First-principles data

compound & space group & method & incompressibility [GPa] \\
\hline
orthorhombic SnCu2BeSe4 & Aem2, orthorhombic & PET-OMat-S (machine-learned potential) & 57 \\
Al2SeS & P21/m & rev-vdW-DF2 & 31 \\
InY2Pd3 & P4/mmm & HSE06 & 98 \\
rhombohedral Pb4Pd3 & R-3m, rhombohedral & PET-MAD-S 1.6 (machine-learned potential) & 73 \\